DFT results

Crystal & System & Functional & Bader charge on Cu in the ground state [e] & QTAIM charge of Cu in the presence of the core hole, including the hole's charge [e] \\
\hline
clean Cu(111) & surface Cu atom (bonded to 9 Cu, and to N of the adsorbate; 0.2 Å above the adsorbate-free surface's top heavy atom) beside intact adsorbed HNMe2, adsorption density 1.14 nm⁻² & r²SCAN on r²SCAN+rVV10 geometries & 0.16 & 0.66 \\